Simulation summary

At the GGA-PBEsol level, W self-diffusion along the Σ9 (221)[1-10] symmetric tilt grain boundary in bcc W (remark: the same calculation in r2SCAN missed its lab check) shows a VFE of W of 0.76 eV.

At the RPBE level, W self-diffusion along the coincidence interface of W(001) with TiN(001) (periodic interface cell with 8:9 surface cells, 45° between the lattices, TiN strain -0.2% × -0.2%) (remark: the same calculation in r2SCAN missed its lab check; an idealized interface) shows a VFE of W of 0.34 eV and a formation energy E<sub>f</sub> of the W self-interstitial defect of 0.82 eV.